Simulation summary

GGA-PBEsol run on cubic perovskite SmNiO₃, started as P4/mmm finished: density = 8.231 g/cm³, mean distance to the nearest neighbour = 2.019 Å, shortest distance from Ni to another atom = 1.865 Å
HSE run on NiNb₂O₆ (#113) finished: density = 5.556 g/cm³, mean distance to the nearest neighbour = 1.909 Å, lattice constant a = 4.710 Å, lattice constant c = 9.174 Å
r2SCAN+rVV10 run on PbSrNBr (#160) finished: density = 6.707 g/cm³, mean distance to the nearest neighbour = 2.691 Å, lattice constant a = 3.798 Å, lattice constant c = 23.11 Å, mean distance from the N site to its 6 nearest neighbours = 2.583 Å
r²SCAN run on NaAlZr₂O₆ (#25) finished: density = 4.103 g/cm³, mean distance to the nearest neighbour = 1.989 Å, lattice constant a = 3.568 Å, lattice constant b = 9.206 Å, lattice constant c = 4.047 Å, mean distance from the Na site to its 8 nearest neighbours = 2.607 Å
r²SCAN run on wolframite-type ScTaO₄ (#13) finished: density = 6.842 g/cm³, mean distance to the nearest neighbour = 1.957 Å, lattice constant a = 4.816 Å, lattice constant b = 5.703 Å, lattice constant c = 5.125 Å, β of the conventional cell = 91.43 °
r2SCAN+rVV10 run on Ge4SeS3 (Pm), Pm order with 33% unlike pairs finished: density = 3.982 g/cm³, mean distance to the nearest neighbour = 2.428 Å
r2SCAN+rVV10 run on Pt₄S₃SeTe₄ (#156) finished: density = 9.107 g/cm³, mean distance to the nearest neighbour = 2.598 Å, lattice constant a = 3.670 Å, lattice constant c = 22.91 Å, mean distance from the Pt site to its 6 nearest neighbours = 2.601 Å
r²SCAN run on ZrIrAl (#189) finished: density = 9.905 g/cm³, mean distance to the nearest neighbour = 2.659 Å, lattice constant a = 7.021 Å, lattice constant c = 3.657 Å, mean distance from the Al site to its 4 nearest neighbours = 2.608 Å
r²SCAN run on CuVF6 (R-3) finished: density = 4.013 g/cm³, mean distance to the nearest neighbour = 1.849 Å, lattice constant a = 4.920 Å, lattice constant c = 13.53 Å, mean distance from the Cu site to its 6 nearest neighbours = 2.053 Å
GGA-PBEsol run on La₂Ni₄P₃ (#119) finished: density = 7.038 g/cm³, mean distance to the nearest neighbour = 2.429 Å, lattice constant a = 3.949 Å, lattice constant c = 18.32 Å, mean distance from the Ni site to its first shell of neighbours = 2.308 Å
r²SCAN run on CoAu₅Al₂Bi₂ (#156) finished: density = 11.96 g/cm³, mean distance to the nearest neighbour = 2.629 Å, lattice constant a = 4.272 Å, lattice constant c = 13.31 Å, mean distance from the Al site to its 11 nearest neighbours = 3.144 Å
GGA-PBEsol run on Ce₂SeH₄ (#166) finished: density = 6.398 g/cm³, mean distance to the nearest neighbour = 2.374 Å, lattice constant a = 3.875 Å, lattice constant c = 21.75 Å, mean distance from the Ce site to its 7 nearest neighbours = 2.343 Å
r²SCAN run on Ba₂ScN₄ (#139) finished: density = 4.957 g/cm³, mean distance to the nearest neighbour = 2.323 Å, lattice constant a = 4.275 Å, lattice constant c = 13.77 Å, mean distance from the N site to its first shell of neighbours = 2.134 Å
r²SCAN run on Sc4Fe2O (I4/mmm) finished: density = 4.125 g/cm³, mean distance to the nearest neighbour = 2.356 Å, lattice constant a = 4.212 Å, lattice constant c = 13.96 Å, mean distance from the Fe site to its 9 nearest neighbours = 2.898 Å
GGA-PBEsol run on CoW (Pm-3m) (remark: not the ground state) finished: density = 15.40 g/cm³, mean distance to the nearest neighbour = 2.571 Å, lattice constant a = 2.969 Å, mean distance from the W site to its 8 nearest neighbours = 2.571 Å
HSE run on BaCa2InO4F (I4/mcm) finished: density = 5.183 g/cm³, mean distance to the nearest neighbour = 2.236 Å, lattice constant a = 6.728 Å, lattice constant c = 11.76 Å, mean distance from the In site to its 4 nearest neighbours = 2.036 Å
r²SCAN run on FePt₃Ni₂ (#1), P1 order finished: density = 15.56 g/cm³, mean distance to the nearest neighbour = 2.561 Å, lattice constant a = 5.401 Å, lattice constant b = 5.955 Å, lattice constant c = 5.974 Å
r²SCAN run on Au2AgSb (P4/mmm) finished: density = 13.34 g/cm³, mean distance to the nearest neighbour = 2.989 Å, lattice constant a = 4.354 Å, lattice constant c = 4.095 Å, mean distance from the Au site to its 8 nearest neighbours = 2.989 Å
r²SCAN run on Cu3Ni2AgIn2 (R3m) finished: density = 9.465 g/cm³, mean distance to the nearest neighbour = 2.568 Å, lattice constant a = 4.301 Å, lattice constant c = 21.21 Å, mean distance from the Cu site to its 8 nearest neighbours = 2.623 Å
GGA-PBEsol run on Tl₂LiCrH₆ (#164) finished: density = 6.305 g/cm³, mean distance to the nearest neighbour = 1.942 Å, lattice constant a = 5.377 Å, lattice constant c = 4.982 Å, mean distance from the Tl site to its 18 nearest neighbours = 3.029 Å
HSE run on AuAl₂S₃I (#8) finished: density = 4.629 g/cm³, mean distance to the nearest neighbour = 2.318 Å, lattice constant a = 12.89 Å, lattice constant b = 3.755 Å, lattice constant c = 7.127 Å, β of the conventional cell = 99.65 °
GGA-PBEsol run on BaSrSn₂Br₁₂ (#166) finished: density = 3.641 g/cm³, mean distance to the nearest neighbour = 2.695 Å, lattice constant a = 12.04 Å, lattice constant c = 15.49 Å, mean distance from the Br site to its first shell of neighbours = 2.631 Å
r²SCAN run on Mn₂Au₅Si (#55) finished: density = 13.92 g/cm³, mean distance to the nearest neighbour = 2.666 Å, lattice constant a = 5.599 Å, lattice constant b = 11.00 Å, lattice constant c = 4.350 Å, mean distance from the Mn site to its 12 nearest neighbours = 2.911 Å
r²SCAN run on Co3Ga2Al (I4/mmm), I4/mmm order with 56% unlike pairs finished: density = 8.332 g/cm³, mean distance to the nearest neighbour = 2.450 Å, lattice constant a = 4.008 Å, lattice constant c = 17.04 Å